Computed values

NbTaZrN in P4/nmm was studied in r2SCAN, where its N(E) within ~0.4 eV of EF equals 0.636 states/eV per atom and its ΔE_mix vs. P4/nmm ZrNb2N and P4/nmm ZrTa2N equals -1.551 meV per atom. Within PBEsol, the (001) surface plane of MoW5V6 in Immm (6.4 Å thick film) is found to have a N(E) within ~0.2 eV of EF of 1.121 states/eV per atom. Within LAK, Tl2WMoO8 in Immm is found to have a N(E) within ~0.4 eV of EF of 0.279 states/eV per atom. Within LDA+SOC, the (110) surface plane of CuAu2Ti in P4/mmm (4.2 Å thick film) (remark: doubtful: it includes the strain energy of another functional's geometry) is found to have an E_surf of 1.71 J m⁻². Neutral copper at an interstitial site (Cu_{i}) in lutetium fluoride in Pm-3m (32-site supercell) was studied in PBEsol, where its total spin moment ms of the cell equals 1 μ_B. Within PBEsol, the (10-10) surface plane of Ag5Pt in P-62m (8.5 Å thick film) is found to have an E_surf of 1.19 J m⁻². Within PBEsol, PbInBa2P in P21/m is found to have a volume of 35.8 Å³ per atom. Within rVV10, Sb substituting for Te (next to 4 Hg) in CdHg4Te5 in I-4 (1 in 15) (remark: doubtful) is found to have a total spin moment ms of the cell of 0.493 μ_B and a largest single-site spin moment (m_max) of 0.040 μ_B.